Simulation summary

Crystal, Symmetry, System, observed, Theory, Remark, Result
(010)-oriented orthorhombic Y2FeIrGa4 surface, "Amm2, orthorhombic", 8.4 Å thin film, -, PBEsol, not the ground state, density of states within about 0.2 eV of the Fermi energy 0.851 states/eV per atom; degree of spin polarisation around EF -26.99 %; largest local magnetic moment (spin contribution) 2.101 μB
SrAl, P63/mmc, "(10-10) surface, 11.6 Å film", -, HSE06, -, calculated energy band gap 0.00 eV
Sc4SeTe5, C2/m, "Bi substituting for Se, 1 in 4", -, HSE06, -, density of states within about 0.4 eV of the Fermi energy 0.171 states/eV per atom
Mg5Zn3O8, R-3m, "Cd substituting for Zn (site 1 of 2), 11.1% Cd", -, r²SCAN+D3(BJ)-ATM, -, calculated maximum bandgap in the neighbourhood of the Fermi energy 2.509 eV; calculated energy separation between the highest filled and lowest empty states 2.509 eV
orthorhombic Cd6S5Se, "C222, orthorhombic", "P-on-S substitution (P_{S}) (site 2 of 3), 1/10 substitution", -, LDA, doubtful, total magnetic moment per cell 0.186 μB; largest local magnetic moment (spin contribution) 0.099 μB
(110)-oriented orthorhombic Ti3GaO surface, "Cmcm, orthorhombic", 5.9 Å thin film, -, r2SCAN, -, surface energy γ 2.09 J/m2
orthorhombic Zn2CdHgAs8, "C222, orthorhombic", -, -, SOGGA, -, alloy formation enthalpy from the F222 parent compounds ZnCdAs4 and ZnHgAs4 0.222 meV atom⁻¹
(110)-oriented tetragonal MgSc5Ir4 surface, "P4/mmm, tetragonal", 6.6 Å thin film, -, TM, -, work function φ 3.95 eV
monoclinic tungsten trioxide, "P2_1/c, monoclinic", "Se-on-W substitution (Se_{W}) (site 2 of 2), 1/8 substitution", undoped WO3 (P21/c): band gap = 2.7 eV (indirect), GW (G0W0@r²SCAN), -, calculated maximum bandgap in the neighbourhood of the Fermi energy 2.469 eV; calculated energy separation between the highest filled and lowest empty states 2.469 eV
(11-20)-oriented rhombohedral Sc2SiSe surface, "R-3m, rhombohedral", 7.6 Å thin film, -, PET-OMAD-S (machine-learned potential), -, surface energy γ 1.37 J/m2
Pt2Pd2Ni5, C2/m, "(100) surface, 10.4 Å film", -, HISS, -, work function φ 4.46 eV
Y2RhGa3, P63/mmc, -, -, PET-OMAD-S (machine-learned potential), without LO-TO splitting, ω_max(Γ) 235 cm-1